Calculated properties

[optPBE-vdW] MoTaTi2S8 (Imm2) (remark: doubtful: the average over energy may be far from the value at the Fermi level itself, and can even change the other way): DOS near E_F (about ±0.4 eV) = 0.444 states/eV per atom
[HSE] In3Pt2 (P-3m1), iridium replacing platinum, sublattice concentration 1/12: DOS near E_F (about ±0.4 eV) = 0.205 states/eV per atom
[MS-B86bl] L1₂-ordered AgPt3: DOS near E_F (about ±0.4 eV) = 0.861 states/eV per atom
[r2SCAN+D3(BJ)-ATM] rock-salt ZrC (Fm-3m): DOS near E_F (about ±0.4 eV) = 0.135 states/eV per atom
[WC] Sn4Cu3Ag9 (Pm) (remark: doubtful): DOS near E_F (about ±0.4 eV) = 0.287 states/eV per atom
[GGA-PBEsol] Pd4MgSr2Si3 (P-4m2): DOS near E_F (about ±0.4 eV) = 0.524 states/eV per atom
[GGA-PBEsol] Sn2Si3 (Cm), neutral silicon vacancy defect (site 2 of 6), supercell of 30 atoms (remark: doubtful: a label or description may not fit the structure that was computed): DOS near E_F (about ±0.4 eV) = 0.190 states/eV per atom
[r²SCAN] CaLaCo4 (F-43m), neutral La vacancy, 24-atom cell: DOS near E_F (about ±0.4 eV) = 0.770 states/eV per atom, spin polarization around the Fermi energy = -60.77 %, net spin magnetic moment per cell = 21.21 μ_B, largest single-site spin moment (m_max) = 1.812 μ_B
[r2SCAN+D3(BJ)-ATM] In3RhMg2 (Pmma), neutral native magnesium interstitial, supercell of 24 atoms: DOS near E_F (about ±0.4 eV) = 0.262 states/eV per atom
[r²SCAN] Pd9Ta2Mg (P4/mmm), niobium replacing tantalum, sublattice concentration 1/8: DOS near E_F (about ±0.4 eV) = 0.477 states/eV per atom
[BEEF-vdW] Ni9Pd2Co (P4/mmm): DOS near E_F (about ±0.4 eV) = 1.403 states/eV per atom, spin polarization around the Fermi energy = -69.18 %, largest single-site spin moment (m_max) = 1.820 μ_B
[HISS] CuCaSb (P6_3/mmc), strontium replacing calcium, sublattice concentration 1/8: DOS near E_F (about ±0.4 eV) = 0.032 states/eV per atom
[HSE] OsZnF6 (R-3), bismuth replacing osmium, sublattice concentration 1/4: DOS near E_F (about ±0.4 eV) = 0.132 states/eV per atom, spin polarization around the Fermi energy = -100 %, net spin magnetic moment per cell = 7 μ_B, largest single-site spin moment (m_max) = 1.384 μ_B
[optB88-vdW] Al8Ag3Y3 (C2/m): DOS near E_F (about ±0.4 eV) = 0.353 states/eV per atom
[GGA-PBEsol] Mg3Y2Cu (P63/mmc): DOS near E_F (about ±0.4 eV) = 1.052 states/eV per atom, Hill shear modulus = 19.94 GPa, aggregate Young's modulus Y (VRH) = 52.93 GPa, single-crystal elastic constant C11 = 73.51 GPa, single-crystal elastic constant C12 = 38.70 GPa, single-crystal elastic constant C13 = 38.85 GPa
[r²SCAN] RhNiAuIn (F-43m): DOS near E_F (about ±0.4 eV) = 0.600 states/eV per atom
[r²SCAN] LaIn2Sn (P4/mmm), Si substituting for In, 1 in 16: DOS near E_F (about ±0.4 eV) = 0.490 states/eV per atom
[SCAN+rVV10] Mo2WTaSe8 (Imm2), indium replacing molybdenum, sublattice concentration 1/4: DOS near E_F (about ±0.4 eV) = 0.533 states/eV per atom
[GGA-PBEsol] MgScPd4Sn2 (R-3m), neutral Mg-on-Sc antisite, 32-atom cell: DOS near E_F (about ±0.4 eV) = 0.406 states/eV per atom
[HSE] CrB-type NiB: DOS near E_F (about ±0.4 eV) = 0.187 states/eV per atom
[r²SCAN] CoAg (P-3m1): DOS near E_F (about ±0.4 eV) = 0.611 states/eV per atom, spin polarization around the Fermi energy = -57.61 %, largest single-site spin moment (m_max) = 2.033 μ_B
[r²SCAN] Sn5Si3C4Ge4 (Cm): DOS near E_F (about ±0.4 eV) = 0.062 states/eV per atom, formation energy referenced to the Pmc21 phases of Si2CGe and Sn2CGe = -32.94 meV/atom
[vdW-DF-cx] Al3BN2P2 (P3m1), neutral interstitial oxygen, supercell of 32 atoms: DOS near E_F (about ±0.4 eV) = 0.078 states/eV per atom
[r2SCAN+SOC] Hf6CN5 (R-3): DOS near E_F (about ±0.4 eV) = 0.208 states/eV per atom
[r²SCAN] Mg2Ge (P4/nmm), lead replacing magnesium (12-fold site), sublattice concentration 1/16: DOS near E_F (about ±0.4 eV) = 0.239 states/eV per atom
[GGA-PBEsol] Heusler Co2MnSi (Fm-3m), arsenic replacing manganese, sublattice concentration 1/8: DOS near E_F (about ±0.4 eV) = 0.403 states/eV per atom, spin polarization around the Fermi energy = 37.55 %, net spin magnetic moment per cell = 38 μ_B, largest single-site spin moment (m_max) = 3.012 μ_B
[GGA-PBEsol] BiCoNb3 (P2_1/m): DOS near E_F (about ±0.4 eV) = 0.794 states/eV per atom, Hill shear modulus = 56.33 GPa, aggregate Young's modulus Y (VRH) = 149.8 GPa, Poisson's ratio ν_H in the Hill approximation = 0.330, polycrystalline longitudinal sound velocity = 4.704 km s⁻¹, polycrystalline transverse sound velocity = 2.372 km s⁻¹
[HSE] Sc2SbTe (P4/mmm) (remark: doubtful): DOS near E_F (about ±0.4 eV) = 0.382 states/eV per atom
[GGA-PBEsol] Pd2Eu5 (C2/c): DOS near E_F (about ±0.4 eV) = 3.596 states/eV per atom, spin polarization around the Fermi energy = 86.70 %, largest single-site spin moment (m_max) = 6.868 μ_B
[GGA-PBEsol] Pt4Ti3ZrSi4 (Pm), magnesium replacing titanium (site 1 of 3), sublattice concentration 1/6: DOS near E_F (about ±0.4 eV) = 0.465 states/eV per atom
[r²SCAN] CuGdO3 (R-3c) (remark: doubtful: the cells may be in different spin or electronic states, so their differences needn't come from the stated change): DOS near E_F (about ±0.4 eV) = 0.254 states/eV per atom, spin polarization around the Fermi energy = -1.73 %
[GGA-PBEsol] Pd6La2B (R-3m): DOS near E_F (about ±0.4 eV) = 0.324 states/eV per atom